DFT results

AlO₆ScV₂ in P1, #1
functional: r2SCAN+U
abs(CQ) for Al: 2.11 MHz
highest nuclear quadrupole resonance frequency of aluminum: 0.614 MHz

HgHI in C2
functional: r2SCAN+rVV10
abs(CQ) for I: 329 MHz
highest nuclear quadrupole resonance frequency of iodine: 91.9 MHz

Al₂Hf₆Ru in P6̄2m, #189
functional: r2SCAN meta-GGA
abs(CQ) for Al: 11.3 MHz
highest nuclear quadrupole resonance frequency of aluminum: 3.40 MHz

Gd₂Mg₃Ni₂ in Cmmm, #65
functional: r2SCAN meta-GGA
abs(CQ) for Ni: 21.9 MHz
highest nuclear quadrupole resonance frequency of nickel: 12.0 MHz

Ca₂Pd₅Zn₄ in Fmmm, #69
functional: r2SCAN meta-GGA
abs(CQ) for Zn: 21.8 MHz
highest nuclear quadrupole resonance frequency of zinc: 6.39 MHz

Ag₅In₂O₆ in P3̄1m, #162
functional: r2SCAN meta-GGA
abs(CQ) for O: 3.56 MHz
highest nuclear quadrupole resonance frequency of oxygen: 1.07 MHz

InK₂LiMo₃O₁₂ in P2₁, #4
functional: r2SCAN meta-GGA
abs(CQ) for In: 42.4 MHz
highest nuclear quadrupole resonance frequency of indium: 6.78 MHz

SrLaRh2N2 in P-4m2
functional: r2SCAN meta-GGA
abs(CQ) for N: 1.61 MHz
highest nuclear quadrupole resonance frequency of nitrogen: 1.26 MHz

GaLaO₂S in P4mm, #99
functional: r2SCAN meta-GGA
abs(CQ) for Ga: 1.15 MHz
highest nuclear quadrupole resonance frequency of gallium: 0.576 MHz
zz component of the O electric-field-gradient tensor in its principal axis system: 8.23 ×10²¹ V/m²
ηQ(O): 0.55
abs(CQ) for O: 5.09 MHz
highest nuclear quadrupole resonance frequency of oxygen: 1.45 MHz

AgAs₂CuLa₂O₂ in P4̄m2, #115
functional: r2SCAN meta-GGA
abs(CQ) for As: 16.3 MHz
highest nuclear quadrupole resonance frequency of arsenic: 8.17 MHz

K3LaBi2O6 in P-3m1
functional: r2SCAN meta-GGA
abs(CQ) for Bi: 561 MHz
highest nuclear quadrupole resonance frequency of bismuth: 93.5 MHz
zz component of the O electric-field-gradient tensor in its principal axis system: 7.52 ×10²¹ V/m²
ηQ(O): 0.18
abs(CQ) for O: 4.66 MHz
highest nuclear quadrupole resonance frequency of oxygen: 1.39 MHz

Ba₂H₈KRh in P3̄m1, #164
functional: r2SCAN meta-GGA
abs(CQ) for Ba: 1.19 MHz
highest nuclear quadrupole resonance frequency of barium: 0.597 MHz
zz component of the Rh electric-field-gradient tensor in its principal axis system: -1.03 ×10²¹ V/m²
ηQ(Rh): 0.00